DFT results

crystal	symmetry	case	functional	result
ZnTe	P6_422, #181	Si on the Zn site (Si_Zn), 16.7% Si-doped	hybrid DFT (HSE06)	lattice parameter a 4.283 angstrom; c lattice constant 9.871 angstrom; average distance from the dopant site to its 4 nearest neighbors 2.848 angstrom; lattice volume change on a per-atom basis 0.088 %
ordered Sn0.1875Ge0.8125	Cm, #8	-	DFT (r2SCAN)	lattice parameter a 14.34 angstrom; lattice constant b 8.283 angstrom; c lattice constant 7.166 angstrom